Computed values

RaO (space group F-43m) by GGA-PBEsol → density ρ 7.266 g/cm^3, average nearest-neighbour interatomic distance 2.619 angstrom, unit cell dimension a 6.048 angstrom, closest interatomic contact involving radium 2.619 angstrom
tin dichloride (SnCl2) (space group Fm-3m) by LAK (remark: doubtful: it includes the strain energy of another functional's geometry) → total energy with respect to the Pnma structure 67.97 meV atom⁻¹
Ti4InSnC2 (space group P-6m2) by HSEsol → near-Fermi-level density of states (DOS, window half-width ≈ 0.2 eV) 0.277 states/eV per atom, isotropic shear modulus μ (Hill approximation) 117.0 GPa, VRH-averaged elastic modulus E 281.2 GPa, single-crystal elastic constant C11 326.7 GPa, single-crystal elastic constant C12 89.46 GPa, single-crystal elastic constant C13 70.59 GPa
InBAl2N4 (space group P3m1) by GGA-PBEsol → lowest zone-centre optic mode frequency (negative when imaginary) 85.69 cm^-1
Zn2Sn2BiAsSb2 (space group P1), -2.4% uniaxial strain parallel to [001] by GGA-PBEsol → maximum first-shell bond length around tin 2.877 angstrom, mean strain normal to the load axis 0.702 %
Pt2CuGa (space group P4/mmm) by WC (remark: doubtful) → mean Fermi velocity ⟨vF⟩ 5.162 10⁵ m/s
ordered PbS0.25Te0.75 (space group P4/mmm), +2% uniaxial strain parallel to [001] by PET-OMat-S (machine-learned potential) → atomic volume 34.0 A^3/atom
PbNi2Cl6 (space group P-31m) by HSE → maximum local spin moment 1.659 Bohr magnetons
Li2HgBr4 (space group Ama2) by HISS (remark: doubtful: it includes the strain energy of another functional's geometry) → total energy with respect to the I-42m-ordered phase 17.45 meV atom⁻¹
cadmium silicon diarsenide (CdSiAs2) (space group Amm2) by GGA-PBEsol → density ρ 4.931 g/cm^3, average nearest-neighbour interatomic distance 2.426 angstrom, unit cell dimension a 8.202 angstrom, b lattice parameter 8.138 angstrom, cell length c 11.72 angstrom; vs observed: CdSiAs2 (chalcopyrite, I-42d): density = 5.12 g/cm³ (from lattice constants)
Ag3NO3Se (space group R3c), +0.5% uniaxial strain parallel to [1-100] by r²SCAN → atomic volume 14.9 A^3/atom
PbBi2HfO6 (space group R3), in the unit cell of CaBi2HfO6 by GGA-PBEsol → single-crystal elastic constant C33 64.33 GPa, single-crystal elastic constant C44 34.55 GPa, Poisson's ratio νH in the Hill approximation 0.402
B4N2PSb (space group Cm), -3% (100) biaxial strain by rev-vdW-DF2 (remark: doubtful) → elastic strain energy 24.77 meV atom⁻¹
GeSeTe, 2D slab, -0.5% in-plane biaxial strain by r²SCAN → near-Fermi-level density of states (DOS, window half-width ≈ 0.2 eV) 0.442 states/eV per atom, elastic strain energy 0.668 meV atom⁻¹, mean in-plane stress (σxx + σyy)/2 (negative in compression) -0.455 N/m
NbW3NiSi7 (space group Pmm2) by GGA-PBEsol → near-Fermi-level density of states (DOS, window half-width ≈ 0.4 eV) 0.532 states/eV per atom
Fe2Co2Pd3 (space group R3m), +1.6% (0001) biaxial strain by EAM (force field) → atomic volume 13.3 A^3/atom
Mg3S2Te (space group P6_3mc) by r²SCAN → atomic volume 25.9 A^3/atom
NbWZr2S8 (space group P3m1), at p = 0.5 GPa by r2SCAN+D3(BJ) → near-Fermi-level density of states (DOS, window half-width ≈ 0.4 eV) 0.321 states/eV per atom
3R-tungsten(IV) sulfide (space group R3m) by HSE06+D3 → calculated E_gap 1.72 eV; vs observed: optical gap = 2.07 eV (3R)
AgAlSiS4 (space group I-4) by r²SCAN → ΔHf -0.85 eV per atom
YAgCuZn (space group F-43m) by PET-OMat-S (machine-learned potential) → atomic volume 18.5 A^3/atom
FeCu2 (space group P2_1/m), applied [100]–[010] shear of +1.5% by GGA-PBEsol (remark: not the ground state) → calculated E_gap 0.00 eV
Hf3Se5Te (space group R3) by N12 (remark: doubtful: it includes the strain energy of another functional's geometry) → ΔHf -1.16 eV per atom
rock-salt GaN (space group Fm-3m), +1.5% biaxial strain in the (110) plane by GFN1-xTB (tight binding) → elastic strain energy 3.297 meV atom⁻¹, mean biaxial stress (tension positive) 3.026 GPa